DFT results

bare Si(001)-2×1, band of the Ge-H stretch of GeH bonded to three Si (one mode per cell) at the reacting site after the step AsH3(g) → AsH2* + H* (at neighbouring atoms of two dimers in one row (bare Ge and bare Ge)), in-plane cell area of 2.4 nm² | PBEsol (remark: the product may have lower forms) | avg. bond length (stretching bonds): 1.542 angstrom
α-cristobalite SiO2(101) surface with 4.9 single silanol groups per nm², band of the O-H stretch of hydrogen-bonded OH bonded to Si (one mode per cell) at the reacting site after the step O-HfCl3* + H2O → O-HfCl2(OH)* + HCl (earlier: HfCl4 binds at O-H and loses Cl as HCl), in-plane cell area of 1.6 nm² | r2SCAN+rVV10 (remark: the product may have lower forms) | avg. bond length (stretching bonds): 0.979 angstrom | Cartesian interatomic force constant along the bond: 40.9 eV/Å² | H···O hydrogen bond distance: 1.76 angstrom
amorphous Si3N4 with 4.3 F and 4.3 NH per nm², band of the N-H stretch of NH bonded to two Si (3 modes per cell), in-plane cell area of 1.2 nm² | PBEsol (remark: one small patch, and a learned potential made the glass) | avg. bond length (stretching bonds): 1.021 angstrom